Simulation summary

Si8C7Ge (space group Pm), substitutional nitrogen impurity at the carbon site (site 1 of 7), 7.14% N doping by PBEsol (remark: doubtful: the cells may differ in a second way, such as a distortion that only some of them made, so their differences needn't come from the stated change) -> unit-cell edge length a 5.538 Å, b lattice parameter 3.103 Å, cell parameter along the c axis 10.46 Å, atomic volume change ΔΩ/Ω0 -1.047 %
Ti2ZrVO8 (space group C222) by r2SCAN -> maximum spin magnetic moment on a single atom 0.768 μ_B
(1 0 0)-oriented ordered Sn0.5Si0.5O2 surface (space group Pmn2_1), film thickness 7.4 Å by SevenNet-l3i5 (machine-learned potential) -> surface energy γ 1.28 J/m²
(0 1 0)-oriented Ga2AlPAs2 surface (space group Imm2), film thickness 4.0 Å by HSE06@PBE -> conduction band minimum below the vacuum level 3.26 eV
(0 1 0)-oriented ordered NiGe0.5Si0.5 surface (space group Pmc2_1), film thickness 16.9 Å by PBEsol -> E_vac − EF 4.44 eV
Ru2Rh (space group Cmcm) by optB88-vdW -> density of states N(E) averaged over approximately EF ± 0.2 eV 0.822 states/eV per atom
cadmium(II) telluride (CdTe), film with its surfaces parallel to the (10-10) planes, thickness ~12 Å, S replacing the outermost Te atoms by PBE -> conduction band minimum below the vacuum level 4.57 eV
Mg7ZnO8 (space group Cmmm), Au substituting for Mg (site 3 of 3), 7.14% Au by PBEsol -> net spin magnetic moment per cell 1 μ_B, maximum spin magnetic moment on a single atom 0.484 μ_B
zinc-blende aluminum monophosphide, neutral vacant aluminum site, 54-site supercell by revPBE (remark: doubtful: the moment doesn't fit the electron count, so bands are partly filled on this k-mesh) -> net spin magnetic moment per cell 1.248 μ_B, maximum spin magnetic moment on a single atom 0.119 μ_B
(11-20)-oriented AuInSeTe surface (space group R3m), film thickness 4.5 Å by rev-vdW-DF2 (remark: doubtful: it includes the strain energy of another functional's geometry) -> surface energy γ 0.19 J/m²
aluminium (Al) by LDA -> density of states N(E) averaged over approximately EF ± 0.4 eV 0.407 states/eV per atom
ordered Ga0.5Al0.5N (space group P3m1), neutral vacant gallium site, 36-site supercell by PBEsol (remark: doubtful: the moment doesn't fit the electron count, so bands are partly filled on this k-mesh) -> calculated width of the largest electronic gap close to EF 2.209 eV, calculated E_LUMO − E_HOMO 0.000 eV
LaYAl6 (space group P-6m2), (11-20) surface, 9.6 Å film by PBEsol -> surface energy γ 1.31 J/m²
(1 0 0)-oriented ordered Hf0.5Ti0.5O2 surface (space group I-4m2), film thickness 3.9 Å by PBEsol -> conduction band minimum below the vacuum level 3.47 eV
Al3Cu (space group Pm-3m) by PET-OMat-S (machine-learned potential) -> mixing energy relative to Cu and Al in the Fm-3m structure -26.99 meV per atom
BaC2N2S2 (space group C2/c) by PBEsol -> ⟨ε∞⟩ 3.464, isotropically averaged refractive index n(λ → ∞) 1.861
Sn3PbTe4 (space group Pm-3m), substitutional arsenic impurity at the tellurium site (next to 6 Sn), 1 of 16 replaced by PET-OMAD-S (machine-learned potential) -> ΔE_sub 0.76 eV
TaTi (space group Pm-3m) by r2SCAN -> average volume per atom 17.4 Å3/atom
CuZn, (110) film, about 8 Å thick by rSCAN -> E_vac − EF 4.77 eV
Ti2CN (space group R-3m), neutral vacant nitrogen site, 32-atom simulation cell, with respect to the elemental phases by PET-MAD-S 1.6 (machine-learned potential) -> defect formation energy 2.99 eV
(1 0 0)-oriented YSc2In3N6 surface (space group C2/m), film thickness 20.9 Å by r2SCAN -> E_vac − E_VBM 4.42 eV
(1 0 0)-oriented alpha-LiSiNO surface, film thickness 7.9 Å by HSE06@PBE -> calculated minimum direct band gap 4.932 eV
Ga4Al2N3As3 (space group P3m1), substitutional indium impurity at the gallium site (site 3 of 4), 1 of 12 replaced by PBEsol -> density of states N(E) averaged over approximately EF ± 0.4 eV 0.101 states/eV per atom
GeSi2N4 (space group P2_1/m), substitutional indium impurity at the germanium site, 1 of 4 replaced by PBEsol -> unit-cell edge length a 7.798 Å, b lattice parameter 2.992 Å, cell parameter along the c axis 7.918 Å, mean dopant-site bond length (CN = 4) 2.021 Å, atomic volume change ΔΩ/Ω0 3.582 %